{"compound": "Zr4RuIr3", "space_group": "I4/mmm", "method": "r²SCAN", "Drude plasma energy ħΩ_p [eV]": 4.21, "root mean square (RMS) electron velocity on the Fermi surface [×10⁵ m/s]": 4.56, "ρ0 × λ [×10⁻¹⁶ Ω m²]": 13.5, "lowest free-carrier plasma energy [eV]": 4.15, "largest principal value of ωp [eV]": 4.32, "resistivity–mean free path product along the best axis [×10⁻¹⁶ Ω m²]": 12.4}
{"compound": "Ag9Ge2O8(NO3)", "space_group": "P1", "method": "r²SCAN", "elastic stiffness C44 [GPa]": 13.2, "elastic stiffness C55 [GPa]": 11.3, "elastic stiffness C66 [GPa]": 21.6, "elastic stiffness C14 [GPa]": 8.6, "elastic stiffness C15 [GPa]": 0.8, "elastic stiffness C16 [GPa]": -8.5}
{"compound": "Cs3LaBi2Se6", "space_group": "C2/m", "method": "r2SCAN shifted to the HSE06 gap with spin–orbit coupling", "calculated optical absorption onset relative to Eg [eV]": 0.13, "E_onset (direct absorption, α = 10/μm) [eV]": 2.30, "direct contribution to the absorption coefficient at 589 nm [per μm]": 0.52, "theoretical maximum power conversion efficiency of a 0.5 μm thick solar cell from direct absorption [%]": 19.2}
{"compound": "C10H10N4O", "space_group": "P-1", "method": "r2SCAN+rVV10 shifted to the HSE06 gap", "E_onset (direct absorption, α = 1/μm) [eV]": 3.84, "calculated optical absorption onset relative to Eg [eV]": 0.00, "E_onset (direct absorption, α = 10/μm) [eV]": 3.92, "direct contribution to the absorption coefficient at 589 nm [per μm]": 0.00, "theoretical maximum power conversion efficiency of a 0.5 μm thick solar cell from direct absorption [%]": 0.2}
{"compound": "NdRhSi3", "space_group": "I4mm", "method": "r²SCAN", "atomic volume [Å3/atom]": 17.5}
{"compound": "TlCeS2Cl", "space_group": "P21/m", "method": "r2SCAN with spin–orbit coupling", "VB spin splitting [meV]": 0.00, "coefficient α of the SOC-induced valence-band spin splitting [eV Å]": 0.00, "conduction-band spin splitting [meV]": 0.00, "conduction-band spin-splitting coefficient α [eV Å]": 0.00}
{"compound": "SrMgAgGa2", "space_group": "Imm2", "method": "r²SCAN", "imaginary dielectric function ε2 (interband only) at 3 eV": 12, "imaginary dielectric function ε2 (interband only) at 5 eV": 4.0}
{"compound": "HgInAlTe4", "space_group": "I-4", "method": "HSE", "calculated Eg [eV]": 1.79}
{"compound": "Rb2CrAs2", "space_group": "Ibam", "method": "r2SCAN+rVV10", "magnetic moment at the Cr site [μ_B]": 2.64, "magnetic moment at the As site [μ_B]": -0.23}
{"compound": "Rb5O2Br", "space_group": "Cmcm", "method": "r2SCAN+rVV10", "principal component of the electric field gradient at the oxygen site [×10²¹ V/m²]": -1.22, "quadrupole asymmetry parameter for oxygen": 0.73, "magnitude of the O quadrupole coupling constant [MHz]": 0.757, "O NQR frequency ν_NQR (highest line) [MHz]": 0.209, "principal component of the electric field gradient at the bromine site [×10²¹ V/m²]": -1.67, "quadrupole asymmetry parameter for bromine": 0.83}
{"compound": "Au3Sb2", "space_group": "R-3m", "method": "r²SCAN", "shear modulus [GPa]": 23.1, "E-modulus [GPa]": 64.3, "Poisson ratio (ν)": 0.39, "mass density [g/cm³]": 12.3, "hydrostatic bulk modulus [GPa]": 97.5, "universal anisotropy factor AU": 9.4}
{"compound": "CaTi2Sb2O", "space_group": "P4/mmm", "method": "r²SCAN", "E_form [eV atom⁻¹]": -1.46}